Simulation summary

crystal, space group, case, functional, result
FePt3Ni8, P2/m, "biaxial ε∥ = +3%, (100) plane", SevenNet-l3i5 (machine-learned potential), "energy relative to the unstrained cell 17.69 meV/atom; mean in-plane stress, positive in tension 7.370 GPa"
Sn3GeTe4, P2/c, "ε = +3% along [001], all other strain components zero", DFT (PBEsol), "energy relative to the unstrained cell 6.173 meV/atom; uniaxial stress, positive in tension 2.368 GPa"